First-principles data

According to r2SCAN, aluminum niobium oxide glass (Nb/(Al+Nb) = 0.44) (remark: a learned potential made the glass) has a zero-frequency dielectric constant of 13.1.